Within r2SCAN meta-GGA, heavily In-doped Si3Ge (P-4m2) with 2.08% substitution on the Ge sublattice (2.5×10²⁰ cm⁻³) (ordered alloy, periodic array of neutral dopants, at the undoped r2SCAN lattice, no spin-orbit coupling) (remark: not checked against measurements) is found to have a doping-induced shift of the lowest VBM-derived level of -0.214 eV, a SW of the lowest VBM sublevel of 17 %, a doping-induced shift of the second-lowest VBM-derived level of 0.098 eV and a spectral weight w of the second-lowest-lying state split from the VB edge of 80 %.